First-principles data

formula; space group; system; method; result
Ca1 S1 Se1 Y1; P4mm; superlattice with a 4 + 4 repeat; r²SCAN; average DOS within approximately ±0.4 eV of the Fermi level 0.295 states/eV per atom
ScRuGa; Imma; -; SevenNet-l3i5 (machine-learned potential); "Voigt–Reuss–Hill shear modulus 40.05 GPa; Young's modulus (Voigt–Reuss–Hill average) 109.0 GPa; νH 0.361; longitudinal wave speed cL in a polycrystal 5.091 km s⁻¹; polycrystalline shear wave velocity 2.376 km s⁻¹; θD^el 310.8 K"
Fe1 Mg1 Pt2; Pmmm; -; LDA; formation energy per atom -0.42 eV atom⁻¹
Ni3 Pd3 Sn2; Pmm2; superlattice with a 1 + 1 repeat; mBEEF; average DOS within approximately ±0.4 eV of the Fermi level 0.709 states/eV per atom